| compound | space group | case | functional | remark | result |
|---|---|---|---|---|---|
| MgCd₃Hf₄N₈ | No. 5 | lattice fixed to that of MgZn₃Hf₄N₈ | HSE | doubtful: two programs disagree under PBEsol | computed band gap E_g 3.14 eV |
| CoPt₂Cu₂ | No. 164 | lattice fixed to that of CoNi₂Cu₂ | GGA-PBEsol | - | density of electronic states g(E) within roughly 0.2 eV on either side of the Fermi level 0.618 states/eV per atom; spin polarization ratio near the Fermi energy -49.71 %; maximum spin magnetic moment on a single atom 1.608 Bohr magnetons |